Calculated properties

amorphous TiO2 with 4.1 OH per 100 Å² of surface, reaction O-H* + HfCp2Me2 → O-Hf(C5H5)2Me* + CH4 (HfCp2Me2 = bis(cyclopentadienyl)dimethylhafnium), 1.46 nm² cell, gas at 10 Pa; transition-state theory on r²SCAN+rVV10 (remark: this method missed its lab check on sticking probabilities; one patch of a glass that a learned potential made); base-10 logarithm of the per-site net rate in s⁻¹ at 150 °C, assuming no competing reactions: 4.1; base-10 logarithm of the per-site net rate in s⁻¹ at 250 °C, assuming no competing reactions: 4.0; base-10 logarithm of the per-site net rate in s⁻¹ at 350 °C, assuming no competing reactions: 3.5; base-10 logarithm of the per-site net rate in s⁻¹ at 450 °C, assuming no competing reactions: 2.8
Ru(0001) (clean surface), reaction Hf(NMe2)4 → C8H23HfN4* + H* (by C-H scission; Hf(NMe2)4 = tetrakis(dimethylamido)hafnium) at a full inhibitor layer of 1-hexyne (bound by BuCCH → C6H9* + ½ H2; 6.3 per nm²), 1.57 nm² cell, gas at 10 Pa; transition-state theory on optB88-vdW//r²SCAN+rVV10 (remark: not checked against measurements; a surface atom is drawn up, over an unknown barrier; from a constrained structure, not a true saddle; the final products' energy is unknown; with estimated vibrations); base-10 logarithm of the per-site net rate in s⁻¹ at 150 °C, assuming no competing reactions: -71.1; base-10 logarithm of the per-site net rate in s⁻¹ at 250 °C, assuming no competing reactions: -58.8; base-10 logarithm of the per-site net rate in s⁻¹ at 350 °C, assuming no competing reactions: -50.4